[DFT-PBE] Lu2IrAgBi2 (R3m), neutral Lu-on-Ir antisite defect (LuIr), supercell of 24 atoms: mean radial shift ⟨Δr⟩ of the defect's first neighbours (negative if inward) = 0.181 angstrom, maximum host-atom displacement = 0.350 angstrom
[PBE+D3(BJ)] ordered InSe0.5S0.5 (P-3m1), neutral vacant S site (VS), supercell of 32 atoms: mean radial shift ⟨Δr⟩ of the defect's first neighbours (negative if inward) = -0.252 angstrom, maximum host-atom displacement = 0.252 angstrom
[DFT-PBEsol] Rh2Al5 (P63/mmc), neutral vacant Rh site (VRh) (9-fold site), supercell of 28 atoms: mean radial shift ⟨Δr⟩ of the defect's first neighbours (negative if inward) = -0.079 angstrom, maximum host-atom displacement = 0.170 angstrom
[DFT-PBEsol] TaN (P-6m2), neutral vacant N site (VN), biaxial ε_∥ = -2.4% on (0001), 36 atoms/cell: mean radial shift ⟨Δr⟩ of the defect's first neighbours (negative if inward) = 0.005 angstrom, maximum host-atom displacement = 0.018 angstrom